First-principles data

r2SCAN run on orthorhombic hafnium zirconium nitride Hf11Zr7N24 (space group Amm2, No. 38), (100) facet finished: surface energy σ = 1.45 J m⁻²
r²SCAN+rVV10 run on delafossite CuFeO2 (space group R-3m, No. 166), (01-12) facet finished: surface energy σ = 0.87 J m⁻²
r2SCAN run on rhombohedral Ga3GeAs3 (space group R3, No. 146), (11-20) facet finished: surface energy σ = 0.83 J m⁻²
r²SCAN+rVV10 run on cubic Na3AgGeTe4 (space group P-43n, No. 218), (211) facet (remark: perhaps lowered by a distortion) finished: surface energy σ = 0.32 J m⁻²